| Formula | Symmetry | Case | Functional | Remark | Highest zone-center phonon frequency [cm⁻¹] |
|---|---|---|---|---|---|
| Hf-Au-Cu compound HfAuCu4 | F-43m | at 2 GPa | PET-OMat-S (machine-learned potential) | without LO-TO splitting | 344 |
| ScIn2GaN4 | C2/m | +3% biaxial strain in the (010) plane | r2SCAN | without LO-TO splitting | 587 |